RPBE//rev-vdW-DF2 gives CH3NH on (131)-oriented C54 TiSi2 with a mixed Si/Ti terminating layer (crystal axes chosen so that a < b < c) (remark: the same calculation in rev-vdW-DF2 missed its lab check) a formation energy referenced to gas-phase CH4, NH3 and H2 of 0.52 eV.

rev-vdW-DF2 predicts that Ti(C2H4)I3 adsorbed on Al-terminated γ-TiAl(110) (remark: this method missed its lab check; some starts fell apart, so it may be short-lived) has a formation energy w.r.t. Ti(s) + CH4(g) + HI(g) + H2(g) of -3.75 eV.